First-principles data

Q: What does r2SCAN+rVV10//rev-vdW-DF2 give for Ru(0001): H2* → 2 H* (remark: the same calculation in rev-vdW-DF2 missed its lab check; it probably has a faster way to split)?
A: The activation energy (Ea) relative to the adsorbed reactant state is 0.02 eV and the ETS − E(gas-phase reactant) is -0.67 eV.

Q: What does optB88-vdW//rev-vdW-DF2 give for PF2O* → PF2* + O* on Mo(110) (remark: the same calculation in rev-vdW-DF2 missed its lab check)?
A: The activation energy (Ea) relative to the adsorbed reactant state is 0.55 eV.